Calculated properties

- gaseous MgCl(NHMe)⁺, doublet, cation of: chloro(methylamido)magnesium: ωB97X-D3(BJ) Mg-Cl distance 2.125 Å, Mg-N distance 2.058 Å, Cl-Mg-N angle 174 degrees
- gaseous MgCl(SMe)⁺, doublet, cation of: chloro(methanethiolato)magnesium: ωB97X-D3(BJ) Mg-Cl distance 2.126 Å, Mg-S distance 2.456 Å, Cl-Mg-S angle 166 degrees
- gaseous MgCl(OSiMe3): PBE0-D3(BJ) Mg-Cl distance (centre to ligand) 2.174 Å, Mg-O distance (centre to ligand) 1.775 Å, intrinsic atomic orbital charge on the central Mg 1.67 e, Bader charge on the central Mg 1.73 e